formula; symmetry; case; theory; remark; result
RaBaSrSe₃; C2/m, #12; -; DFT-PBEsol; doubtful: it relaxed to a cell whose proportions differ from the given one's by over 8%; "hole mass (harmonic mean over directions) 0.439 m_e; shear modulus (Hill average) 23.20 GPa; Young's modulus (Hill average) 58.38 GPa; highest zone-centre vibration of the computed cell 163.1 cm⁻¹; energy of mixing from RaSr2Se3 and RaBa2Se3 in the P-3m1 structure 9.783 meV/atom; Poisson's ratio (Hill average) 0.258"
NaCaBi; F4̄3m, #216; -; DFT (r2SCAN); -; hole mass (harmonic mean over directions) 1.587 m_e
Rb3K3OSe2; Fmm2; -; DFT (r2SCAN); -; hole mass (harmonic mean over directions) 0.841 m_e
ZrSn₂S₄Se₂; Cm, #8; -; DFT (LDA); -; "hole mass (harmonic mean over directions) 0.418 m_e; shear modulus (Hill average) 20.60 GPa; Young's modulus (Hill average) 52.20 GPa; Poisson's ratio (Hill average) 0.267"
Pd2P4SO11; P2; -; DFT (r2SCAN); -; "hole mass (harmonic mean over directions) 6.204 m_e; highest zone-centre vibration of the computed cell 1194 cm⁻¹"
Li2TaNbO4; P-3m1; 2 + 2 superlattice; DFT (r2SCAN); -; hole mass (harmonic mean over directions) 0.850 m_e
Ba2CN2BrI; Cm; -; SOGGA; -; hole mass (harmonic mean over directions) 1.391 m_e
K₆B₂Sb₂AsP; P1, #1; -; DFT (r2SCAN); -; "hole mass (harmonic mean over directions) 1.050 m_e; highest zone-centre vibration of the computed cell 1042 cm⁻¹; energy of mixing from K6B2AsP3 and K6B2Sb3As in the P1 structure -2.006 meV/atom"
CsRbLi2Br3Cl; Amm2; -; DFT (r2SCAN); doubtful; hole mass (harmonic mean over directions) 1.827 m_e
Na₂KAt₃; P3̄m1, #164; -; DFT-PBEsol; -; "hole mass (harmonic mean over directions) 0.644 m_e; shear modulus (Hill average) 6.89 GPa; Young's modulus (Hill average) 17.78 GPa; elastic constant C11 22.15 GPa; elastic constant C12 8.49 GPa"
LaY₃Te₄F₄; P2/m, #10; -; DFT-PBEsol; doubtful: the gap is so narrow that the bands may be inverted; hole mass (harmonic mean over directions) 0.341 m_e
AgRhS₂; R3̄m, #166; -; DFT (r2SCAN); -; hole mass (harmonic mean over directions) 0.936 m_e
LiYSTe; P3m1, #156; -; LDA+SOC; -; hole mass (harmonic mean over directions) 0.315 m_e
Cd₃HgSSeTe₂; Amm2, #38; -; hybrid DFT (HSE06); -; "hole mass (harmonic mean over directions) 0.204 m_e; energy of mixing from Hg4SSeTe2 and Cd4SSeTe2 in the Amm2 structure 4.671 meV/atom"
GaAl₃As₂BiSb; Cm, #8; -; DFT (r2SCAN); -; "hole mass (harmonic mean over directions) 0.141 m_e; highest zone-centre vibration of the computed cell 352.6 cm⁻¹; energy of mixing from GaAl3As2Sb2 and GaAl3As2Bi2 in the Cm structure 2.258 meV/atom"
LiRb₂TeF; P4/mmm, #123; -; DFT (r2SCAN); -; hole mass (harmonic mean over directions) 0.549 m_e
Na₂LiAg₃C₆; R32, #155; -; DFT-PBEsol; -; "hole mass (harmonic mean over directions) 1.585 m_e; shear modulus (Hill average) 15.06 GPa; Young's modulus (Hill average) 39.20 GPa; highest zone-centre vibration of the computed cell 1977 cm⁻¹; energy of mixing from LiAgC2 and NaAgC2 in the P-6m2 structure 3.433 meV/atom; Poisson's ratio (Hill average) 0.301"
Mg₂SnGeN₄; Pmn2₁, #31; -; SCAN+rVV10; doubtful; hole mass (harmonic mean over directions) 0.732 m_e
Mg₈Te₇O; P3m1, #156; -; DFT-PBEsol; doubtful; hole mass (harmonic mean over directions) 0.472 m_e
BaBiAsO₆; P312, #149; -; DFT-PBEsol; doubtful; hole mass (harmonic mean over directions) 4.934 m_e
CsScCdF₆; P312, #149; -; DFT (LDA); doubtful; hole mass (harmonic mean over directions) 6.264 m_e
CaGa₂O₄; Fd3̄m, #227; -; LDA (VWN); -; hole mass (harmonic mean over directions) 2.901 m_e
KAgO₂; C2/m, #12; -; MS-PBEl; -; hole mass (harmonic mean over directions) 1.897 m_e
CdZn₂STe₂; I4̄m2, #119; -; vdW-DF-C09; -; hole mass (harmonic mean over directions) 0.201 m_e
Pb₇CdTe₈; Pmmm, #47; -; DFT (r2SCAN); doubtful; hole mass (harmonic mean over directions) 0.114 m_e
Ca₂SnGeP₄; I4̄, #82; -; DFT-PBEsol; -; hole mass (harmonic mean over directions) 0.362 m_e
NaO; Immm, #71; -; BLYP; -; hole mass (harmonic mean over directions) 3.106 m_e
Sc2CS; R3m; -; TASK; doubtful; hole mass (harmonic mean over directions) 0.529 m_e
CsLi₂TeI; I4mm, #107; -; r²SCAN-L; doubtful; hole mass (harmonic mean over directions) 1.309 m_e
Cd₃MoN₄; Pmn2₁, #31; -; DFT (LDA); doubtful; hole mass (harmonic mean over directions) 1.294 m_e
Zn₂Cd₂SSeTe₂; Fmm2, #42; -; PBEsol+D3(BJ)+U; -; "hole mass (harmonic mean over directions) 0.197 m_e; energy of mixing from Cd4SSeTe2 and Zn4SSeTe2 in the I-42m structure 10.90 meV/atom"
Mg₂Zn₃STe₄; R3m, #160; -; r²SCAN+rVV10; -; hole mass (harmonic mean over directions) 0.328 m_e